HSE06 hybrid DFT run on tetragonal TiRh2Ga (I4/mmm) finished: formation energy = -1.13 eV/atom
HSE06 hybrid DFT run on LaNaOS (P4/nmm) finished: formation energy = -2.46 eV/atom
r²SCAN+D3(BJ) run on monoclinic ScSbSe3 (P21/m) finished: formation energy = -1.12 eV/atom
r²SCAN+D4 run on rhombohedral CaMgAsCl (R-3m) finished: formation energy = -1.74 eV/atom